First-principles data

With DFT-r2SCAN, we obtain for La4SnPbO10 in P2/m (+4.5% uniaxial strain along [010], other dimensions held) a hole effective mass m_h* harmonically averaged over directions of 1.945 m_0, an E_strain of 24.85 meV/atom and a tension-positive uniaxial stress of 12.14 GPa.

With r2SCAN+D3(BJ), we obtain for monoclinic C₂O₆P₂Te₂ in No. 15 (pressure: 6 GPa) a hole effective mass m_h* harmonically averaged over directions of 0.371 m_0.